Compound; Space group; Case; Functional; Theoretical energy band gap [eV]
Pt3PdSe8 (platinum palladium selenide); R-3m, No. 166; two-dimensional crystal, 1 ML; optB86b-vdW; 0.85